amorphous InGaZnO4 of low density (5.53 g/cm³), Ga atom (bonded to 4 O; 3.89 Å from the defect) at an O vacancy holding one H (charge +1; as H on metal; the missing O was bonded to 1 In and 2 Ga; nearest metals Ga at 1.7 Å, In at 2.2 Å, Ga at 2.5 Å, Zn at 3.0 Å and Ga at 3.5 Å); DFT (r2SCAN) (remark: not checked against measurements; a learned potential made the glass; without the cell's charged background, about 0.2 eV higher per unit of positive charge; with the core hole its sign may differ); initial-state Ga 1s binding energy relative to the average for gallium in the defect-free film 0.27 eV; initial-state chemical shift of the Ga 1s XPS binding energy from the same atom's defect-free value 0.01 eV
InGaZnO4 (R3m) with Ge on 25% of the In sites (3.1×10²¹ cm⁻³), crystal with Ga and Zn in separate layers, periodic array of neutral dopants, at the undoped r2SCAN lattice, no spin-orbit coupling; TASK on r2SCAN geometries (remark: the same calculation in HSE06 missed its lab check); Fermi level with the valence band maximum set to zero 4.121 eV; energy upshift ΔE of the fundamental absorption edge 1.459 eV; optical effective mass of electrons m*_opt 0.660 m₀; unscreened plasma frequency 2.53 eV
clean Cu(100) surface, surface Cu atom (bonded to 8 Cu, and to N of the adsorbate; 0.2 Å above the adsorbate-free surface's top heavy atom; one of 2 alike) beside the adsorbed product of the step SiMe3(NMe2) → SiMe3* + NMe2*, surface coverage 0.99 nm⁻²; r2SCAN on r2SCAN+rVV10 geometries (remark: the product may have lower forms); ground-state Bader charge of Cu 0.21 e; Bader atomic charge q(Cu) in the core-hole final state, hole charge counted 0.69 e; range of initial-state Cu 2p3/2 core-level shifts among like atoms (max − min) 0.05 eV
zincite (ZnO), Cu_Zn–V_Zn, charge +1, spin 2, about C1 symmetry, nucleus: O with 3 Zn at 1.90 to 1.91 Å, 3.77 Å from the atom with the most spin; hybrid DFT (HSE06) (remark: the ground state is unsure; sensitive to the k-mesh); p-projected spin magnetization within the atom's PAW sphere 0.063 electrons
H adsorbed on clean Ir(100), coverage 3.4 nm⁻², reaction H(g) → H(surface), simulation cell with a 1.18 nm² cross-section parallel to the surface; r2SCAN+rVV10 (remark: this method missed its lab check); mean energy of reaction for building up this coverage from zero -3.15 eV
the gas-phase dissociative ionization e⁻ + InMe2(OMe) → InMe2⁺ + OCH3 + 2 e⁻; B2GP-PLYP-D3(BJ)//ωB97X-D3(BJ) (remark: not checked against measurements); 0 K thermochemical threshold energy 9.18 eV
Pt/1H-MoTe2 monolayer with one upper-face Te monovacancy (one Pt atom, no substrate); rev-vdW-DF2 on r2SCAN+rVV10 geometries (remark: not checked against measurements; from below, a trap on the path costs more to leave); ΔE‡ for downward passage through the sheet, relative to the landing site on the upper face 3.30 eV; activation energy for passing through the sheet from below, starting from the landing site 0.52 eV
gaseous Y(OMe), name: methoxoyttrium; ωB97M-V//ωB97X-D3(BJ); cation relaxation energy (E_relaxed − E_neutral geometry) -0.06 eV